Calculated properties

crystal, system, theory, remark, total electron-impact ionization cross section at 12 eV [Å²], total electron-impact ionization cross section at 15 eV [Å²], total electron-impact ionization cross section at 20 eV [Å²], total electron-impact ionization cross section at 30 eV [Å²], total electron-impact ionization cross section at 50 eV [Å²], total electron-impact ionization cross section at 70 eV [Å²]
gaseous NbF5(C2H4), name: (ethylene)pentafluoroniobium, binary-encounter-Bethe (BEB) theory on G0W0 levels//ωB97X-D3(BJ), not checked against measurements, 0.00737, 0.319, 2.70, 7.36, 12.1, 14.0